HSE06 run on Ba3Mg3(TeO6)(PO4)2 [P321] finished: calculated electronic band gap = 5.55 eV